Simulation summary

* α-quartz SiO2 (P3221), C on Si's site next to interstitial Cu, charge +2, spin 1/2, about C1 symmetry, nucleus: O with 2 Si at 1.67 to 1.68 Å and 1 Cu at 1.94 Å, 1.94 Å from the atom with the most spin: PBEsol on HSE06 geometries ¹⁷O isotropic hyperfine coupling constant -13.2 MHz, anisotropic ¹⁷O hyperfine coupling constant b (A∥ = a + 2b) -5.52 MHz, ¹⁷O quadrupole coupling constant 5.07 MHz, spin density integrated over the atom's Voronoi cell 0.029 electrons
* wurtzite ZnO (P63mc), vacancy of Zn next to interstitial H, charge 0, spin 1/2, about C1 symmetry, nucleus: O with 3 Zn at 2.00 to 2.01 Å, with the most spin: PBEsol on HSE06 geometries ¹⁷O isotropic hyperfine coupling constant -15.2 MHz, anisotropic ¹⁷O hyperfine coupling constant b (A∥ = a + 2b) -51.5 MHz, ¹⁷O quadrupole coupling constant -2.47 MHz, spin density integrated over the atom's Voronoi cell 0.360 electrons
* baddeleyite-type HfO2, Hf-site Al neighboring O-site N, charge -1, spin 1/2, on the O site with 3 Hf at a mean 2.08 Å, about C1 symmetry, nucleus: O with 4 Hf at 2.12 to 2.27 Å, 3.03 Å from the atom with the most spin: HSE06 (remark: this charge is never the stable one) ¹⁷O isotropic hyperfine coupling constant -5.06 MHz, anisotropic ¹⁷O hyperfine coupling constant b (A∥ = a + 2b) -2.12 MHz, ¹⁷O quadrupole coupling constant -0.62 MHz, η_EFG 0.17, spin density integrated over the atom's Voronoi cell 0.013 electrons, net s-electron spin within the atom's projector augmented-wave sphere 0.001 electrons
* alpha-Al2O3 (R-3c), P on Al's site, charge +1, spin 1/2, about C3 symmetry, nucleus: O with 1 P at 1.64 Å and 3 Al at 1.94 to 2.16 Å, 1.64 Å from the atom with the most spin, mean of 3 alike: r2SCAN on HSE06 geometries (remark: this charge is never the stable one; in a test radical the isotropic part was over 25% off the all-electron value) ¹⁷O isotropic hyperfine coupling constant -54.0 MHz, anisotropic ¹⁷O hyperfine coupling constant b (A∥ = a + 2b) -9.41 MHz
* InGaZnO4 (P2/m, No. 10), O-site F neighboring a F interstitial, Ga and Zn ordered in rows, charge +1, spin 1/2, on the O site with 2 Ga and 2 Zn at a mean 1.99 Å, about C1 symmetry, nucleus: O with 1 Ga at 1.90 Å and 2 Zn at 2.00 to 2.02 Å, 2.29 Å from the atom with the most spin: r2SCAN on HSE06 geometries (remark: in a test radical the isotropic part was over 25% off the all-electron value) ¹⁷O isotropic hyperfine coupling constant -84.2 MHz, anisotropic ¹⁷O hyperfine coupling constant b (A∥ = a + 2b) -68.2 MHz